monoclinic Be3ZnO4 [Pm, no. 6] / MACE-MPA-0 (machine-learned potential) / average volume per atom 8.3 Å³ per atom
orthorhombic CoCuGaSb [Pmc21, no. 26], biaxial ε∥ = +1%, (001) plane / SevenNet-l3i5 (machine-learned potential) / average volume per atom 15.8 Å³ per atom